Crystal & Symmetry & System & Functional & Remark & Result \\
\hline
HfZrTaSe6 & - & neutral Ta-on-Hf antisite in a sheet, 36-atom cell & DFT-PBEsol & - & density of states N(E) averaged over approximately E$_{F}$ ± 0.4 eV 0.361 states/eV per atom \\
Ir$_{5}$Rh & Amm2 & Ag on the Rh site, 1 of 6 replaced & DFT-r2SCAN & - & density of states N(E) averaged over approximately E$_{F}$ ± 0.4 eV 1.204 states/eV per atom \\
Hf$_{3}$Rh$_{2}$In$_{3}$ & P31m & - & DFT-r2SCAN & - & density of states N(E) averaged over approximately E$_{F}$ ± 0.4 eV 0.414 states/eV per atom \\
WNiIrCo & Ama2 & - & v2-sregTM & - & density of states N(E) averaged over approximately E$_{F}$ ± 0.4 eV 0.783 states/eV per atom; spin polarisation near the Fermi level -13.28 %; largest local magnetic moment (spin contribution) 0.973 Bohr magnetons \\
Ti$_{3}$Ta$_{2}$C$_{4}$ & C2/m & Nb on the Ta site, 1 of 6 replaced & DFT-r2SCAN & - & density of states N(E) averaged over approximately E$_{F}$ ± 0.4 eV 0.321 states/eV per atom \\
CaCuO$_{2}$ & Cmcm & neutral vacancy on the Cu sublattice, 32-atom simulation cell & DFT-HSE06 & - & density of states N(E) averaged over approximately E$_{F}$ ± 0.4 eV 0.096 states/eV per atom \\
Hf$_{2}$TiS$_{2}$Se$_{4}$ & P$\bar{3}$m1 & neutral vacancy on the S sublattice, 36-atom simulation cell & rVV10 & doubtful: the average over energy may be far from the value at the Fermi level itself, and can even change the other way & density of states N(E) averaged over approximately E$_{F}$ ± 0.4 eV 0.382 states/eV per atom \\
Hf2S & P63/mmc & Cd substituting for Hf, 1 in 16 & DFT-r2SCAN & - & density of states N(E) averaged over approximately E$_{F}$ ± 0.4 eV 0.309 states/eV per atom \\
CuAl$_{7}$ & P4/mmm & neutral Cu-on-Al antisite (site 4 of 4), 32-atom simulation cell & DFT-HSE06 & - & density of states N(E) averaged over approximately E$_{F}$ ± 0.4 eV 0.308 states/eV per atom \\
Zr3Se2Te4 & P-3m1 & - & vdW-DF2 & - & density of states N(E) averaged over approximately E$_{F}$ ± 0.4 eV 0.308 states/eV per atom \\
Cu$_{4}$In & C2/c & - & DFT-HSE06 & - & density of states N(E) averaged over approximately E$_{F}$ ± 0.4 eV 0.232 states/eV per atom \\
MnAl & Pm-3m & Li substituting for Al, 1 in 16 & DFT-PBEsol & - & density of states N(E) averaged over approximately E$_{F}$ ± 0.4 eV 0.910 states/eV per atom; spin polarisation near the Fermi level -72.24 %; net spin magnetic moment per cell 31.42 Bohr magnetons; largest local magnetic moment (spin contribution) 2.164 Bohr magnetons \\
Ti$_{2}$AlN & P6$_{3}$/mmc & - & DFT-HSE06 & - & density of states N(E) averaged over approximately E$_{F}$ ± 0.4 eV 0.332 states/eV per atom \\
SrMgNiGa & R3m & - & DFT-PBEsol & - & density of states N(E) averaged over approximately E$_{F}$ ± 0.4 eV 0.644 states/eV per atom \\
Ir3Ni & P-6m2 & neutral Ni-on-Ir antisite (next to 9 Ir and 3 Ni), 36-atom cell & r2SCAN+SOC & - & density of states N(E) averaged over approximately E$_{F}$ ± 0.4 eV 1.321 states/eV per atom \\
orthorhombic MnAl$_{6}$ & - & Ni on the Al site (site 1 of 3), 1 of 24 replaced & DFT-PBEsol & - & density of states N(E) averaged over approximately E$_{F}$ ± 0.4 eV 0.477 states/eV per atom \\
NbIr & P4/mmm & Ta on the Nb site, 1 of 16 replaced & DFT-r2SCAN & - & density of states N(E) averaged over approximately E$_{F}$ ± 0.4 eV 0.787 states/eV per atom \\
NbPtGe & P$\bar{6}$m2 & neutral vacancy on the Nb sublattice, 36-atom simulation cell & DFT (LDA) & - & density of states N(E) averaged over approximately E$_{F}$ ± 0.4 eV 0.586 states/eV per atom \\
Mg3YCu8 & P1 & neutral Mg vacancy (next to 12 Cu, 1 Mg and 3 Y), 36-atom cell & DFT-PBEsol & - & density of states N(E) averaged over approximately E$_{F}$ ± 0.4 eV 0.467 states/eV per atom \\
Co6SiGe2 & P-62m & Ga substituting for Ge, 1 in 6 & DFT-HSE06 & doubtful: the cell isn't fully relaxed & density of states N(E) averaged over approximately E$_{F}$ ± 0.4 eV 0.194 states/eV per atom; spin polarisation near the Fermi level 48.34 %; net spin magnetic moment per cell 29 Bohr magnetons; largest local magnetic moment (spin contribution) 1.973 Bohr magnetons \\
Hf$_{4}$PdCu & Cmmm & - & DFT-r2SCAN & - & density of states N(E) averaged over approximately E$_{F}$ ± 0.4 eV 0.597 states/eV per atom \\
LaRhGa & P6$_{3}$/mmc & neutral vacancy on the La sublattice, 24-atom simulation cell & r2SCAN-L & doubtful: the average over energy may be far from the value at the Fermi level itself, and can even change the other way & density of states N(E) averaged over approximately E$_{F}$ ± 0.4 eV 0.704 states/eV per atom \\
TiNbAlN & P$\bar{6}$m2 & neutral vacancy on the N sublattice, 32-atom simulation cell & vdW-DF2 & - & density of states N(E) averaged over approximately E$_{F}$ ± 0.4 eV 0.515 states/eV per atom \\
UPtAl & P$\bar{6}$2m & neutral U-on-Pt antisite (next to 3 Al and 6 U), 27-atom simulation cell & DFT-r2SCAN & - & density of states N(E) averaged over approximately E$_{F}$ ± 0.4 eV 1.037 states/eV per atom; spin polarisation near the Fermi level 35.59 %; net spin magnetic moment per cell 16.67 Bohr magnetons; largest local magnetic moment (spin contribution) 2.030 Bohr magnetons \\
TiNbCo6 & P-6m2 & neutral Co vacancy (site 1 of 2), 24-atom cell & DFT-PBEsol & doubtful: the average over energy may be far from the value at the Fermi level itself, and can even change the other way & density of states N(E) averaged over approximately E$_{F}$ ± 0.4 eV 1.420 states/eV per atom \\
CaPt$_{3}$B & P$\bar{3}$1m & neutral native B interstitial, 30-atom simulation cell & HISS & - & density of states N(E) averaged over approximately E$_{F}$ ± 0.4 eV 0.250 states/eV per atom \\
Si3CGe2 & Cm & neutral Si vacancy (site 3 of 3), 36-atom cell & MVS & - & density of states N(E) averaged over approximately E$_{F}$ ± 0.4 eV 0.157 states/eV per atom \\
Ti5Si2N3 & Immm & - & WC & - & density of states N(E) averaged over approximately E$_{F}$ ± 0.4 eV 0.648 states/eV per atom \\
TaNb$_{3}$Co$_{2}$Si$_{4}$ & C2 & - & DFT-PBEsol & doubtful: it relaxed to a cell whose proportions differ from the given one's by over 8% & density of states N(E) averaged over approximately E$_{F}$ ± 0.4 eV 0.605 states/eV per atom; modulus of rigidity (Hill average) 138.0 GPa; E$_{VRH}$ 344.0 GPa; highest Γ-point phonon frequency of the simulation cell 492.4 cm-1; energy of mixing ΔE$_{mix}$ (reference states: Nb$_{2}$CoSi$_{2}$ and Ta$_{2}$CoSi$_{2}$, both in space group Immm) -1.104 meV/atom; ν$_{H}$ 0.246 \\
BaPd2P4 & I4/mmm & - & DFT-HSE06 & - & density of states N(E) averaged over approximately E$_{F}$ ± 0.4 eV 0.171 states/eV per atom \\
NbSi2 & P3112 & neutral N interstitial, 27-atom cell & DFT-PBEsol & - & density of states N(E) averaged over approximately E$_{F}$ ± 0.4 eV 0.302 states/eV per atom \\
V$_{3}$Mo$_{2}$Ru & Cmmm & - & r2SCAN+D3(BJ)-ATM & - & density of states N(E) averaged over approximately E$_{F}$ ± 0.4 eV 0.570 states/eV per atom \\